First-principles data

Compound, Space group, Theory, Remark, Magnetic moment [μB per atom]
Bi2 La5 O12, "C2/m, no. 12", r2SCAN, -, 0.00
Co4Al3Ge, Pmmm, r2SCAN, -, 0.00
Ge1 Na3 Te3, "P2_1/c, no. 14", HSE06, -, 0.00
MgCu2Ga3, P4/mmm, r2SCAN, -, 0.00
Na7Cd, Fm-3m, r2SCAN, -, 0.00
tetragonal PbTiO3, P4mm, PBEsol, -, 0.00
Au1 Li4 Mg1, "P3m1, no. 156", r2SCAN, -, 0.00
Ba3 Cl1 O2, "C2/m, no. 12", r2SCAN, the magnetic order is undecided, 0.07
As1 Nb1, "I4_1md, no. 109", r2SCAN, -, 0.00
hR24-WB3, "R-3m, no. 166", r2SCAN, -, 0.00
Ca1 Zn5, "P6/mmm, no. 191", r2SCAN, -, 0.00
S2 Se1 Tb2, "Pnma, no. 62", HSEsol, 4f moments left out, 0.00